First-principles data

Within HSE, monoclinic aluminum niobate is found to have a static dielectric constant of 12.3. In the lab, it shows a static permittivity of 12 (ceramic, microwave frequency).
Within r2SCANh, ilmenite-type zinc metatitanate (R-3) is found to have a static dielectric constant of 23.5. When it is measured, the static permittivity is 19 (ilmenite, ceramic, microwave, 10 GHz).